Q: What does HSE03 give for MgScTiCSn (Pmmm) (+0.75% uniaxial strain along [010])?
A: The computed band gap is 0.00 eV.

Task: estimate the DFT (PBEsol) result for ordered W0.5Mo0.5O3 (R3m, No. 160) (+1% uniaxial deformation along [0001]).
Answer: volume 14.0 Å³/atom

Task: estimate the DFT (PBEsol) result for InTi2C (R3m).
Answer: volume 14.7 Å³/atom

Task: estimate the r2SCAN meta-GGA result for Hf3InN (Pmmm).
Answer: density of states within about 0.2 eV of the Fermi level 0.569 states/eV per atom, Drude plasma energy (mean over directions) 3.565 eV and resistivity times mean free path, ρλ (mean over directions) 16.27 10⁻¹⁶ Ω m²

Task: estimate the PET-OMAD-S (machine-learned potential) result for AlScIn2N4 (I4/mmm) (at 8 GPa).
Answer: volume 10.9 Å³/atom

Q: What does MACE-MPA-0 (machine-learned potential) give for Ge3P4 (Fd-3m, No. 227)?
A: The formation energy is 0.24 eV/atom.

Task: estimate the SCAN+rVV10 result for Ti2CB (P-3m1, No. 164).
Answer: computed band gap 0.00 eV

Q: What does HSE06 hybrid DFT give for K2TlVSe4 (I-42m, No. 121) (-2% uniaxial deformation along [001])?
A: The mean transverse strain is 0.308 %.

Q: What does rVV10 give for Zr2PtS6 (P-3m1) (+3% uniaxial strain along [1-100], other dimensions held) (remark: without LO-TO splitting)?
A: The highest zone-center phonon is 327 cm-1.

Task: estimate the HSE06 hybrid DFT result for Li4Se3S (P3m1) (+5.4% shear strain between [0001] and [11-20]) (remark: without LO-TO splitting).
Answer: highest zone-center phonon 376 cm-1

Q: What does r2SCAN meta-GGA give for Zr8LiPdAg2 (I4/mmm) (+4.5% shear strain between [100] and [001])?
A: The mean distance to the nearest neighbour is 2.901 Å, the shortest distance from Zr to its first shell of neighbours is 2.849 Å and the longest distance from Zr to its first shell of neighbours is 3.259 Å.

Task: estimate the DFT (PBEsol) result for Rb2AgAuSe2 (P-6m2, No. 187).
Answer: computed band gap 0.00 eV

Task: estimate the DFT (PBEsol) result for LuRhPtAu (Pmmm).
Answer: bulk modulus 184 GPa

Task: estimate the HSE06 hybrid DFT result for Na2HgGeSe4 (I-42m, No. 121).
Answer: computed band gap 2.05 eV

Q: What does DFT-LDA give for BaPH (R3m)?
A: The volume is 23.0 Å³/atom.

Q: What does optB88-vdW give for B2BrI5 (Pm) (at 6 GPa) (remark: without LO-TO splitting)?
A: The highest zone-center phonon is 739 cm-1.

Task: estimate the r2SCAN meta-GGA result for EuFCl (P4/nmm, No. 129).
Answer: lowest optical phonon at the zone centre (negative if imaginary) 81.76 cm⁻¹

Task: estimate the HSE06 hybrid DFT result for B2 RhAl (+2% strain along [110], no Poisson relaxation).
Answer: density of states within about 0.2 eV of the Fermi level 0.181 states/eV per atom, mean Fermi velocity 7.743 10⁵ m/s, energy relative to the unstrained cell 5.852 meV/atom and uniaxial stress, positive in tension 7.091 GPa

Task: estimate the r2SCAN-L result for MgCd2SeTe2 (Cm, No. 8) (pressurized to 2 GPa).
Answer: computed band gap 1.53 eV

Task: estimate the MACE-MPA-0+D3(BJ) (machine-learned potential) result for MgZrN2 (R-3m, No. 166) (biaxially strained by +1% in the (0001) plane).
Answer: volume 11.5 Å³/atom

Task: estimate the DFT (PBEsol) result for La3AlO (Pm-3m, No. 221) ([110]–[001] shear strain: +1.12%).
Answer: electron-phonon coupling constant λ 0.304 and electrons' mean free path at 300 K 8.306 nm

Task: estimate the DFT (PBEsol) result for Sr3Lu4O9 (R32, No. 155).
Answer: formation energy -3.27 eV/atom

Task: estimate the DD-r2SCANH+SOC result for Mg4BiSbN6 (Cm, No. 8).
Answer: computed band gap 2.46 eV

Task: estimate the SOGGA result for HfGe2 (Fddd, No. 70).
Answer: density of states within about 0.2 eV of the Fermi level 0.331 states/eV per atom